DFT results

compound & case & functional & remark & result \\
\hline
vacuum-separated Hf₀.₅Zr₀.₅O₂ (001) slab containing 6 cation planes and constructed from the non-centrosymmetric orthorhombic structure (space group Pca2_1) & polar axis c, Hf and Zr in alternate planes, 1×2 cell, with 2 × (OH⁻ added on the positive face and H⁺ added on the negative face), doped with 2 Nd for Hf and 1 O vacancy per 53 Å² cell, dopants in the outermost cation layer at the polarization's negative face & PBEsol on r2SCAN+rVV10 geometries & not checked against measurements & E_sol(Nd), hexagonal Nd₂O₃ consumed, monoclinic HfO₂ released -0.549 eV per Nd \\
vacuum-separated HfO₂ (100) slab containing 6 cation planes and constructed from the non-centrosymmetric orthorhombic structure (space group Pca2_1) & polar axis c, 1×2 cell, bare, doped with 2 Nd for Hf and 1 O vacancy per 51 Å² cell, dopants in the outermost cation layer & r2SCAN+rVV10 & not checked against measurements; the doped film is only metastable; includes a lasting rearrangement of the host & E_sol(Nd), hexagonal Nd₂O₃ consumed, monoclinic HfO₂ released -0.248 eV per Nd; change in vacuum-level offset upon doping (face nearer the dopants minus far face) -1.00 eV \\
vacuum-separated ZrO₂ (001) slab containing 6 cation planes and constructed from the non-centrosymmetric orthorhombic structure (space group Pca2_1) & polar axis c, 1×2 cell, with 2 × (OH⁻ added on the positive face and H⁺ added on the negative face), doped with 2 Nd for Zr and 1 O vacancy per 53 Å² cell, dopants in the outermost cation layer at the polarization's positive face & r2SCAN on r2SCAN+rVV10 geometries & not checked against measurements; includes a lasting rearrangement of the host & E_sol(Nd), hexagonal Nd₂O₃ consumed, monoclinic ZrO₂ released -0.581 eV per Nd \\